With RPBE, we obtain for a lone Mg adatom at a step of Ir(100) whose edge runs along a close-packed row an energy at the lower step edge relative to the terrace of -0.280 eV.
With RPBE, we obtain for the Bi monomer at an A step (square microfacet) on Hf(0001) (remark: the slab's magnetism may be an artefact) an energy at the lower step edge relative to the terrace of -0.495 eV.
With r2SCAN+rVV10, we obtain for a lone Ag adatom at a step of Rh(100) whose edge runs along a close-packed row (remark: the program warned about an electronic state; the slab's magnetism may be an artefact) an energy at the lower step edge relative to the terrace of -0.299 eV.
Calculations on a single W adatom at a B step (with a triangular microfacet) of Cu(111) with DFT (PBEsol) (remark: the adatom is metastable, as it's lower once it enters or rearranges the surface; functionals disagree on its spin) yield an energy at the lower step edge relative to the terrace of -1.280 eV.
With DFT (PBEsol), we obtain for a single Ni adatom at an A step (with a square microfacet) of Au(111) an energy at the lower step edge relative to the terrace of -0.960 eV.